r²SCAN+rVV10 run on methylated amorphous SiO2 (a model of SiOCH), with 2.8 Si-CH3 and 1.4 OH per nm², carrying the product of Ru(chd)(CO)3 → Ru(chd)(CO)2* + CO, H2 adsorbed, 1.45 nm² cell (remark: not checked against measurements; one patch of a glass that a learned potential made; the slab may have a lower form) finished: adsorption energy for molecular (undissociated) adsorption, negative if favourable = -0.08 eV